First-principles data

Compound; Symmetry; Case; Functional; Remark; Result
Cl_Se-doped wurtzite CdSe (P63mc, 1.39% of Se sites, 2.4×10²⁰ cm⁻³); -; periodically arranged neutral impurities, cell dimensions from r2SCAN+rVV10 for the undoped crystal, no spin-orbit interaction; LAK on r2SCAN geometries; not checked against measurements; "shift on doping of the lowest level into which the valence band edge splits -0.255 eV; spectral weight of the lowest level into which the valence band edge splits 8 %; shift on doping of the second-lowest level into which the valence band edge splits -0.004 eV; spectral weight of the second-lowest level into which the valence band edge splits 90 %"
product complex of the gas-phase ligand exchange RhCl3 + Al(N(CH3)2)3 → Rh(N(CH3)2)Cl2 + Al(N(CH3)2)2Cl; -; spin multiplicity 1; r2SCAN-D4//ωB97X-D3(BJ); "not checked against measurements; a ground state's spin is unsure"; enthalpy at 298 K relative to the separated reactants -368.2 kJ/mol
amorphous InZnO_x (In/Zn = 1/2); -; "In atom (with a share of the trapped electrons; neighbours O at 2.13, 2.14 and 2.16 Å; nearest metal Zn at 2.72 Å; 1.57 Å from the defect) at an O vacancy with one H 2.5 Å away (charge -1; as H on metal; the missing O was bonded to 1 In and 3 Zn; the metals nearest to the vacant site are In at 1.6 Å, Zn at 1.8 Å, Zn at 1.8 Å, Zn at 2.1 Å and In at 3.4 Å)"; r2SCAN ΔSCF; "not checked against measurements; a learned potential made the glass; it may ionize in a larger cell; metals trap two of the electrons, and in HSE06 such forms are almost never as stable as charge +1; without the cell's charged background, about 0.2 eV higher per unit of positive charge"; core-level In 3d binding-energy shift (relative to its element's mean in the defect-free film) -0.23 eV
hexagonal ZrB2; P6/mmm; solute Nb atoms, Δμi ≤ 0 and vacancy E_f ≥ 0 as the only bounds on the rich limits, no limits from other compounds; RPBE on r2SCAN geometries; "not checked against measurements; may not be converged with the cell's size; this route is in doubt"; "equilibrium activation energy of diffusion as an interstitial, from its most stable site (Zr-rich) 13.36 eV; equilibrium activation energy of diffusion as an interstitial, from its most stable site (B-rich) 16.35 eV"